Calculated properties

Q: What does LDA give for cubic NiCu (Pm-3m)?
A: The density of electronic states g(E) within roughly 0.2 eV on either side of the Fermi level is 1.796 states/eV per atom, the average band velocity magnitude at E_F is 1.796 10⁵ m/s and the maximum spin magnetic moment on a single atom is 0.066 μ_B.

Task: estimate the HSE06+D3(BJ) result for monoclinic ordered VSe0.75S1.25 (Cm).
Answer: density of electronic states g(E) within roughly 0.4 eV on either side of the Fermi level 0.156 states/eV per atom, spin polarization near the Fermi level 67.72 % and maximum spin magnetic moment on a single atom 1.296 μ_B

Q: What does r2SCAN give for Ta5Mo (Cmmm)?
A: The ρ_calc is 15.77 g/cm³, the mean NN distance is 2.795 Å, the lattice parameter along the a axis is 3.257 Å, the b lattice parameter is 13.89 Å, the c is 4.660 Å and the mean nearest-neighbour (NN) distance of tantalum for a coordination number of 8 is 2.842 Å.

Task: estimate the LDA result for rhombohedral Sn3Te4 (R-3m).
Answer: V/N 31 Å3/atom

Task: estimate the HSE06 result for Cu2Al3 (P-3m1) (+1.2% shear strain between [11-20] and [0001]).
Answer: wavenumber of the lowest-lying optical phonon at the Brillouin zone centre (negative if imaginary) 121.8 cm^-1

Task: estimate the r2SCAN result for tetragonal Ru2NiGa (P4/mmm).
Answer: density of electronic states g(E) within roughly 0.2 eV on either side of the Fermi level 0.858 states/eV per atom, average band velocity magnitude at E_F 3.893 10⁵ m/s, Hill shear modulus 116.6 GPa, Hill-averaged Young's modulus 303.0 GPa, C11 450.1 GPa and C12 92.70 GPa

Task: estimate the HSE06 result for tetragonal LaRu2As2 (I4/mmm).
Answer: density of electronic states g(E) within roughly 0.2 eV on either side of the Fermi level 0.282 states/eV per atom

Q: What does MS0 give for tetragonal ordered In0.5Al0.5P (P-4m2) (at a pressure of 0.5 GPa)?
A: The V/N is 23 Å3/atom.

Q: What does r2SCAN+D3(BJ)-ATM give for orthorhombic ordered AlTa0.5Nb0.5O4 (Immm)?
A: The m_h* (harmonic average over directions) is 1.646 m_e.

Q: What does LDA give for tetragonal bismuth oxyselenide (I4/mmm) (+1% [100] uniaxial strain)?
A: The computed minimum direct energy gap is 1.195 eV.

Task: estimate the r2SCAN result for orthorhombic FeMn3B2 (Fmm2).
Answer: density of electronic states g(E) within roughly 0.2 eV on either side of the Fermi level 0.933 states/eV per atom

Q: What does HSE06 give for monoclinic NiBi2 (C2/m)?
A: The wavenumber of the lowest-lying optical phonon at the Brillouin zone centre (negative if imaginary) is 54.89 cm^-1.

Task: estimate the optB86b-vdW result for monoclinic MnVCo6Si4 (C2/m).
Answer: magnetic moment per atom 0.8 μB/atom

Q: What does BLYP give for rhombohedral CsInBr2 (R-3m)?
A: The V/N is 47 Å3/atom.

Q: What does DD-r2SCANH give for tetragonal Ag3CuCl4 (I-42m) (ε_biax = +2.4% in the (100) plane)?
A: The computed band gap is 3.1 eV.

Q: What does SCAN+rVV10 give for δ-tungsten mononitride?
A: The computed band gap is 0.0 eV.